DFT results

cubic Ni3In (space group Pm-3m) by optB86b-vdW -> density of states within about 0.4 eV of the Fermi level 1.120 states/eV per atom, largest spin moment on one atom 0.248 μB